First-principles data

* Ca2 Mg1 Se3 in #71: r2SCAN mh* (harmonic average over directions) 0.465 mₑ, 50th-percentile optical transition energy 6.261 eV
* B2 In5 N1 Sb6 in #160: PBEsol density of states within about 0.4 eV of the Fermi energy 0.225 states/eV per atom